Computed values

orthorhombic SrPbO3 (space group Pnma) by r²SCAN -> bulk modulus K 124 GPa
CoTi2Se4 (space group C2/m, #12) by r²SCAN -> maximum local magnetic moment 1.84 μB, μ_0M 0.00 T, absolute value of the spin polarization at E_F 0.00 %, ferromagnetic stabilization energy relative to the lowest competing magnetic order -8 meV per magnetic atom